Computed values

Calculations on a neutral C interstitial in TiHf5C5N (space group P2/m) (24-atom cell, from the pure elements) with MACE-MPA-0 (machine-learned potential) yield a formation energy of 3.74 eV.